Computed values

Calculations on C_i near SiO₂ on polar-face 4H-SiC (model 3) (a-SiO₂ on 4H-SiC(0001̄) (carbon face), 0.6 Å from interface 2 into the amorphous layer, 1 C + 1 O neighbours for q = +2, 1 C + 1 H + 1 O + 1 Si neighbours for q = -2) with DFT-r2SCAN (remark: one site in one model; includes a wider rearrangement of the stack; the same calculation in HSE06 missed its lab check) yield an effective correlation energy U_eff at charge state +1 of -0.46 eV.